Simulation summary

r²SCAN+U predicts that LaCrF7 (P21/c) has a mean Bader charge on lanthanum atoms of 2.44 e, a mean Bader charge on chromium atoms of 2.36 e and a mean Bader charge on fluorine atoms of -0.69 e.
DFT (r2SCAN) gives hexagonal NiLa2Ge3 (No. 191) a mean Bader charge on lanthanum atoms of 1.50 e, a mean Bader charge on nickel atoms of -0.59 e and a mean Bader charge on germanium atoms of -0.80 e.